Simulation summary

When LaNi4As2 (R-3m) is calculated with r2SCAN, the energy of formation is -0.61 eV per atom. When ordered Mg0.2Hg0.8Te (P3m1) is calculated with r²SCAN+rVV10, the elastic constant (C11) is 59.9 GPa, the elastic constant (C12) is 36.6 GPa, the elastic constant (C13) is 28.0 GPa, the elastic constant (C33) is 70.8 GPa, the elastic constant (C44) is 10.4 GPa and the elastic constant (C14) is 0.0 GPa.